Simulation summary

According to r²SCAN, Cu6CrO8 (No. 2) has a modulus of rigidity (G) of 45 GPa and a Young's modulus E of 120 GPa. At the r²SCAN level, the (001) surface of L10 CrPt (P4/mmm) shows a workfunction of 4.5 eV. At the r²SCAN level, B2 VFe shows a calculated density of 7.01 g/cm^3, an energy relative to competing phases of 55 meV atom⁻¹, an atomisation energy per atom of 4.72 eV/atom and an electronic DOS g(E_F) of 0.81 per eV per atom. According to LDA, Mg3In (No. 194) has a net magnetic moment μ of 0.0 μ_B/atom. At the r2SCAN+U level, CsNi2F6 (Fd-3m) shows a volume of 15 Å³ per atom. According to HSE06, Ba2HfO4 (No. 139) has a calculated minimum direct energy gap of 5.05 eV. In the lab, Mg2Ge (CaF2 type (C1), Fm-3m) shows a formation enthalpy of -115 kJ/mol (298 K). According to r²SCAN, magnesium germanide (Mg2Ge) (No. 194) has a formation enthalpy of -0.1 eV/atom. According to r²SCAN, CaNi2SiAs (No. 107) has a volume of 16 Å³ per atom. At the r²SCAN level, ThPt3 (P63/mmc) shows a volume of 19 Å³ per atom. At the r2SCAN+rVV10 level, the (001) face of Zn5In2Te8 (No. 3) shows a surface energy per unit area of 0.5 J m⁻². According to r²SCAN, GdAlF6 (No. 225) has a volume of 16 Å³ per atom. At the vdW-DF3-opt2 level, BaRuB (No. 129) shows a maximum on-site magnetic moment of 0.07 μ_B, a net magnetization of 0.07 T and an absolute spin polarisation at the Fermi level of 11 %. At the r²SCAN level, Cd2Sn2Sb3N (No. 5) shows a formation enthalpy of 0.1 eV/atom. According to diffusion Monte Carlo on cohesion (with LDA's fixed nodes), sodium thiocyanate (NaSCN) (No. 62) has a DMC cohesive energy of 4.58 eV/atom. According to r²SCAN, NiSbAs (Pmn21) has a formation enthalpy of -0.2 eV/atom. According to r²SCAN, MgAl2GeN4 (No. 121) has a bulk modulus of 189 GPa.